First-principles data

rVV10 run on Ta₂HfSnS₈ (P2/m, no. 10) finished: average DOS within approximately ±0.4 eV of the Fermi level = 0.407 states/eV per atom, G_H = 25.47 GPa, Young's modulus (Voigt–Reuss–Hill average) = 62.97 GPa, Poisson's ratio from the Hill-averaged bulk and shear moduli = 0.236
LDA run on Zn₂CaSi₂ (I4/mmm, no. 139) finished: average DOS within approximately ±0.4 eV of the Fermi level = 0.220 states/eV per atom
WC run on Al₆Cu₂RhPt₃ (I4mm, no. 107) finished: average DOS within approximately ±0.4 eV of the Fermi level = 0.348 states/eV per atom
r2SCAN run on In₂Rh₄NbTa₃ (Amm2, no. 38) finished: average DOS within approximately ±0.4 eV of the Fermi level = 0.663 states/eV per atom, maximum zone-centre vibrational frequency of the computational cell = 243.1 1/cm, energy of mixing ΔE_mix (reference states: Ta₂Rh₂In and Nb₂Rh₂In, both in space group I4/mmm) = 1.273 meV per atom